Calculated properties

When r-BN [R3m] (at 4.5 GPa) is calculated with rev-vdW-DF2 (remark: doubtful: two programs disagree under rev-vdW-DF2), the Tr(κ_L)/3 at room temperature is 337.2 W m-1 K-1, the basal-plane (⊥ c) lattice thermal conductivity at room temperature is 492.3 W m-1 K-1 and the direction-averaged lattice contribution to the thermal conductivity at room temperature with every element isotopically pure is 394.9 W m-1 K-1. As measured, BN (cubic, F-43m) at ambient pressure has a thermal conductivity of 748 W/(m K) (300 K). As measured, BN (h-BN, P63/mmc) at ambient pressure has a thermal conductivity of 602 W/(m K) (in the basal plane, 298 K, trilayer, uncertainty 247).
When cubic diamond (C) (+3% [110]/[001] shear strain) is calculated with PET-OMAD-S (machine-learned potential), the Tr(κ_L)/3 at room temperature is 2017 W m-1 K-1 and the direction-averaged lattice contribution to the thermal conductivity at room temperature with every element isotopically pure is 2701 W m-1 K-1. In the lab, unstrained C (diamond, Fd-3m) shows a thermal conductivity of 2000 W/(m K) (293 K).